DFT results

compound  system  method  remark  minimum intra-cluster Ti-Ti bond length [Å]  d_min to surface F [Å]  net Bader charge of the cluster [e]  cluster net spin magnetic moment from Hirshfeld analysis [μB]  E_adh, frozen free-cluster reference (positive = bound) [eV]
cluster of 3 Ti atoms on α-cristobalite SiO2(101) with 4.9 surface F per nm²  most favorable lying-down configuration  r2SCAN+rVV10  the flat form isn't level  2.41  2.04  1.66  2.0  3.01